DFT results

Calculations on zinc metagermanate ilmenite with DD-r2SCANH with spin-orbit coupling yield an excess of the smallest direct bandgap over the fundamental bandgap at the DD-r2SCANH level of 0.18 eV.